cadmium mercury zinc sulfide Cd2Hg2ZnS5 (space group Cm, No. 8), neutral Cd_Hg center (site 1 of 2), 50-site supercell
functional: r2SCAN
avg. 1NN radial relaxation around the defect (+ outward, − inward): -0.021 Å
maximum host-atom displacement: 0.026 Å

YScAgCu intermetallic, film, in (110) orientation,, ~10 Å thick, outermost Y replaced by La
functional: HSE06
work function: 3.04 eV

CrCl2I (space group Cmcm, No. 63)
functional: optPBE-vdW
remark: not the ground state
max. atomic spin moment ms: 2.919 μ_B

RbNaCdTeSe (space group Ama2)
functional: vdW-DF-cx
ΔEf: -0.95 eV per atom

ordered In0.375Ga0.625P (space group Cm, No. 8), Si_Ga center (site 2 of 5), on 1 of 15 sublattice sites
functional: PBEsol
remark: doubtful: the moment doesn't fit the electron count, so bands are partly filled on this k-mesh
computed largest energy gap near the Fermi level: 0.298 eV
computed HOMO-LUMO gap: 0.000 eV

Co2Pd3Ni4 intermetallic (space group C2/m, No. 12), (110) surface plane, 10.2 Å slab
functional: HSE06
remark: doubtful: it includes the strain energy of another functional's geometry
γ_surf: 1.43 J/m²

NbRu2RhAl2 intermetallic (space group P4mm, No. 99), Co_Ru center (14-fold site), on 1 of 8 sublattice sites
functional: HSEsol
DOS near EF (about ±0.4 eV): 0.346 states/eV per atom

zirconium platinum germanide ZrPtGe (space group Pnma, No. 62)
functional: r2SCAN+D3(BJ)-ATM
ΔEf: -1.09 eV per atom

ZrSn3S7Se (space group P1, No. 1), As_S center (site 3 of 7), on 1 of 14 sublattice sites
functional: LDA
remark: doubtful: the moment doesn't fit the electron count, so bands are partly filled on this k-mesh
total spin moment ms of the cell: 0.691 μ_B
max. atomic spin moment ms: 0.137 μ_B

Zr3TiCu2Au6 intermetallic (space group I4mm, No. 107)
functional: r2SCAN
magnetic moment per atom: 0.13 μB per atom

CaPb4S5 (space group Immm), neutral Ca-on-Pb antisite (site 2 of 2), 30-atom cell, from the pure elements
functional: SCAN
remark: doubtful: it includes the strain energy of another functional's geometry
defect formation energy: -3.54 eV

ScTaO4 (scandium orthotantalate) (space group Pmn21, No. 31), (100) surface plane, 7.8 Å slab
functional: sX-LDA
IP: 8.72 eV